DFT results

Task: estimate the DFT-PBEsol result for Au₃Cu₃Pt₂ (No. 10) (superlattice with a 1 + 1 repeat).
Answer: DOS near EF (about ±0.4 eV) 0.363 states/eV per atom

Q: What does DFT-HSE06 give for Al₂AuAg (No. 6) (superlattice with a 3 + 3 repeat)?
A: The DOS near EF (about ±0.4 eV) is 0.188 states/eV per atom.

Task: estimate the optB86b-vdW result for ordered Os₄Al₀.₅Ga₀.₅ (No. 85) (superlattice with a 2 + 2 repeat).
Answer: DOS near EF (about ±0.4 eV) 0.969 states/eV per atom

Task: estimate the DFT-r2SCAN result for Ni2Pd2GeSi (P4mm) (1 + 1 superlattice).
Answer: DOS near EF (about ±0.4 eV) 0.454 states/eV per atom

Task: estimate the DFT-PBEsol result for SnSi₂Ge₂C (No. 7) (superlattice with a 2 + 2 repeat) (remark: doubtful: differences from other cells or methods may come from unequal k-meshes, smearings or other settings).
Answer: DOS near EF (about ±0.4 eV) 0.151 states/eV per atom

Task: estimate the DFT (LDA) result for Cr₂V (No. 139).
Answer: DOS near EF (about ±0.4 eV) 0.626 states/eV per atom

Task: estimate the DFT-r2SCAN result for ordered ZnSe₀.₅S₀.₅ (No. 129) (superlattice with a 4 + 4 repeat).
Answer: DOS near EF (about ±0.4 eV) 0.196 states/eV per atom

Task: estimate the DFT-PBEsol result for La2Ni2Sn2SiGe (Amm2) (1 + 1 superlattice).
Answer: DOS near EF (about ±0.4 eV) 0.410 states/eV per atom

Q: What does MN15-L give for Pd₄YCaSi₂P₂ (No. 99) (superlattice with a 1 + 1 repeat) (remark: doubtful: the k-mesh, or the interpolation on it, may be too coarse)?
A: The DOS near EF (about ±0.4 eV) is 0.377 states/eV per atom.

Task: estimate the DFT-PBEsol result for Ir₅WTi₆ (No. 65).
Answer: DOS near EF (about ±0.4 eV) 0.863 states/eV per atom

Q: What does DFT-r2SCAN give for Ta2MoWN2 (P21/m) (2 + 2 superlattice)?
A: The DOS near EF (about ±0.4 eV) is 0.253 states/eV per atom.

Task: estimate the DFT-PBEsol result for TiZrGe (No. 129).
Answer: DOS near EF (about ±0.4 eV) 0.820 states/eV per atom

Q: What does MN12-L give for yttrium platinum borocarbide (No. 139)?
A: The DOS near EF (about ±0.4 eV) is 0.291 states/eV per atom.

Task: estimate the DFT-PBEsol result for Ir₅In (No. 164).
Answer: DOS near EF (about ±0.4 eV) 0.884 states/eV per atom

Q: What does SCAN give for Ru₂CaSiGe (No. 107)?
A: The DOS near EF (about ±0.4 eV) is 0.416 states/eV per atom.

Q: What does WC give for TiS (P63/mmc)?
A: The DOS near EF (about ±0.4 eV) is 0.642 states/eV per atom.

Q: What does DFT (LDA) give for A15 Mo3Pt (Pm-3n)?
A: The DOS near EF (about ±0.4 eV) is 0.993 states/eV per atom.

Q: What does OFR2 give for PtCoRuNb (No. 47)?
A: The DOS near EF (about ±0.4 eV) is 0.753 states/eV per atom.

Task: estimate the mTASK result for Al₂CuCo₂ (No. 107).
Answer: DOS near EF (about ±0.4 eV) 0.438 states/eV per atom

Q: What does BLYP give for AlNb (No. 123)?
A: The DOS near EF (about ±0.4 eV) is 0.590 states/eV per atom, the elastic stiffness coefficient c11 is 267.1 GPa, the elastic stiffness coefficient c12 is 42.50 GPa, the elastic stiffness coefficient c13 is 93.50 GPa, the elastic stiffness coefficient c33 is 187.4 GPa and the elastic stiffness coefficient c44 is 81.52 GPa.

Task: estimate the TM result for SnNiSrGe₂ (No. 107).
Answer: DOS near EF (about ±0.4 eV) 0.369 states/eV per atom

Q: What does DFT (LDA) give for Ta3Au (P4/mmm)?
A: The DOS near EF (about ±0.4 eV) is 0.850 states/eV per atom.

Task: estimate the DFT (LDA) result for InCo₂S₂ (No. 139).
Answer: DOS near EF (about ±0.4 eV) 0.853 states/eV per atom, spin polarisation near the Fermi level 9.08 % and max. atomic spin moment ms 0.604 μ_B

Task: estimate the BEEF-vdW result for Mg2Pt2AlGa (P-6m2) (1 + 1 superlattice).
Answer: DOS near EF (about ±0.4 eV) 0.312 states/eV per atom